{"formula": "hexagonal Ti2AlC (0001) on cubic PbS (111)", "xc": "r2SCAN+rVV10", "remark": "this method failed a lab check: work of separation", "work of separation [J/m²]": 3.67}
{"formula": "cubic Cu3TaS4 (110) on rhombohedral BaTiO3 (11-20)", "xc": "r2SCAN+rVV10", "work of separation [J/m²]": 0.959, "shortest distance across [Å]": 1.93, "interface dipole [eV]": 2.38}
{"formula": "Fm-3m Ni(110) on P42/mnm GeO2(100)", "xc": "r2SCAN+rVV10", "remark": "this method failed a lab check: work of separation", "work of separation [J/m²]": 1.48}
{"formula": "SiC (110) [F-43m] on chalcopyrite CuAlTe2 (110)", "xc": "r2SCAN+rVV10", "work of separation [J/m²]": 1.41, "shortest distance across [Å]": 1.99, "interface dipole [eV]": 0.382}
{"formula": "cubic TiC (100) on hexagonal Re (10-10)", "xc": "r2SCAN+rVV10", "work of separation [J/m²]": 3.87, "shortest distance across [Å]": 2.13, "contact potential [eV]": -0.272}
{"formula": "Cu (001)/B-type pentoxide-structured Ta2O5 (100) stack", "xc": "r2SCAN+rVV10", "remark": "this method failed a lab check: a work of adhesion's change between two substrates", "work of separation [J/m²]": 0.990, "work of adhesion (at most twice the metal's surface energy) [J/m²]": 0.989, "contact angle [degrees]": 121}
{"formula": "cubic TiN (100) on rhombohedral RbLaSe2 (10-14)", "xc": "r2SCAN+rVV10", "remark": "this method failed a lab check: work of separation", "work of separation [J/m²]": 0.711}
{"formula": "orthorhombic PdSi (011) on rhombohedral MgB9N (10-11)", "xc": "r2SCAN+rVV10", "remark": "this method failed a lab check: work of separation", "work of separation [J/m²]": 2.54}
{"formula": "C2/m SrBi2O4(100) on I-42d AgInS2(101)", "xc": "r2SCAN+rVV10", "work of separation [J/m²]": 0.541, "shortest distance across [Å]": 2.12, "interface dipole [eV]": -2.61}
{"formula": "trigonal HfS2 (0001) on monoclinic Ga4GeO8 (001)", "xc": "r2SCAN+rVV10", "work of separation [J/m²]": 0.307, "shortest distance across [Å]": 2.85, "interface dipole [eV]": -0.0146}
{"formula": "Fm-3m ThP(100) on Immm Na2PtO2(001), fit 2", "xc": "r2SCAN+rVV10", "remark": "this method failed a lab check: work of separation", "work of separation [J/m²]": 1.02}
{"formula": "bcc Na (111) on fluorite-type NiSi2 (111)", "xc": "r2SCAN+rVV10", "work of separation [J/m²]": 1.36, "shortest distance across [Å]": 2.88, "contact potential [eV]": -2.01}